orthorhombic BaI2 (Pnma), (210) surface | r²SCAN+rVV10 | surface energy σ: 0.32 J/m²
Sc-Cu compound Sc₂Cu₁₇ (R3̄m, #166), (011̄1)-oriented surface | r²SCAN | surface energy σ: 1.55 J/m²
P4O7S (P-1), (001) surface | r²SCAN+rVV10 | surface energy σ: 0.16 J/m²
Ni-Rh-Al compound Ni₃RhAl₄ (P4/mmm, #123), (104)-oriented surface, nonmagnetic calculation | r²SCAN | surface energy σ: 1.80 J/m²
BaAgTeF (P4/nmm, #129), (101)-oriented surface | r²SCAN+rVV10 | surface energy σ: 0.63 J/m²
Al₂TeS₂ (I4₁md, #109), (110)-oriented surface | r²SCAN+rVV10 | surface energy σ: 0.69 J/m²
AlB2-type tantalum diboride (P6/mmm, #191), (101̄1)-oriented surface | r²SCAN | surface energy σ: 1.51 J/m²
Ti2SnO6 (P-31m), (10-12) surface | r²SCAN+rVV10 | surface energy σ: 1.27 J/m²
NbMoB (Cmcm), (111) surface | r²SCAN | surface energy σ: 3.03 J/m²
SrCu₂Si₂ (strontium copper silicide) (I4/mmm, #139), (102)-oriented surface | r²SCAN | surface energy σ: 1.07 J/m²
Y-Pd-Ga compound Y₄Pd₃Ga₁₆ (P4/mmm, #123), (101)-oriented surface | r²SCAN | surface energy σ: 1.05 J/m²
Sc-Mg-Au compound Sc₃MgAu₄ (R3̄m, #166), (0001)-oriented surface | r²SCAN+rVV10 | surface energy σ: 1.39 J/m²
Hf₂AlSi (hafnium aluminum silicide) (Amm2, #38), (110)-oriented surface | r²SCAN | surface energy σ: 1.84 J/m²
La-Hf-Pd compound LaHfPd₆ (Fm3̄m, #225), (111)-oriented surface | r²SCAN | surface energy σ: 1.51 J/m²
Y12Ni6Cd (Im-3), (111) surface | r²SCAN | surface energy σ: 1.13 J/m²
Ba₂CdTe₃ (barium cadmium telluride) (Pnma, #62), (102)-oriented surface | r²SCAN+rVV10 | surface energy σ: 0.56 J/m²
SrPrAl₃O₇ (strontium praseodymium aluminum oxide) (Cmm2, #35), (110)-oriented surface | r²SCAN | surface energy σ: 1.99 J/m²
Cu₂CdSiSe₄ (I4̄2m, #121), (001)-oriented surface | r²SCAN+rVV10 (remark: may be polar) | surface energy σ: 1.23 J/m²
Tm4NiAl (F-43m), (211) surface, no spin | r²SCAN | surface energy σ: 1.35 J/m²
Ga₂TeSe₂ (Cc, #9), (110)-oriented surface | r²SCAN (remark: may be polar) | surface energy σ: 0.42 J/m²
Zr3O3N2 (Cmcm), (100) surface | r²SCAN | surface energy σ: 1.21 J/m²
MnRhSb₆ (manganese rhodium antimonide) (C2/m, #12), (100)-oriented surface | r²SCAN | surface energy σ: 0.68 J/m²
stolzite (lead tungstate), (123)-oriented surface | r²SCAN+rVV10 | surface energy σ: 0.50 J/m²
LiCrMo₂O₈ (lithium chromium molybdenum oxide) (P1̄, #2), (011̄)-oriented surface | r²SCAN+U | surface energy σ: 0.48 J/m²